Task: estimate the HSE06 hybrid DFT result for interstitial hydrogen near the interface between amorphous HfO₂ and the underlying amorphous Al₂O₃ (depth of 0.8 Å in amorphous Al₂O₃ from interface 2, 1 O neighbor(s) in charge state +1, 2 Hf neighbor(s) in charge state -1) (remark: one site in one model; shallow levels aren't counted; its depth differs with its charge).
Answer: equilibrium trap charge state with E_F at E_v of a-HfO₂ 1 e and equilibrium charge state at E_F = E_C in a-HfO₂ -1 e

Task: estimate the HSE06 hybrid DFT result for missing O atom with H added, near the boundary of amorphous HfO₂ on amorphous SiO₂ (a-HfO₂ side of interface 1, d = 0.3 Å) (remark: one site in one model; shallow levels aren't counted; the passivant doesn't stay bonded at the defect; includes a wider rearrangement of the stack; its depth differs with its charge).
Answer: equilibrium trap charge state with E_F at E_v of a-HfO₂ 3 e and equilibrium charge state at E_F = E_C in a-HfO₂ -1 e